Computed values

Task: estimate the r2SCAN+rVV10 result for Ni3In2Bi5 (space group P-3m1).
Answer: atomic volume 25.5 A^3/atom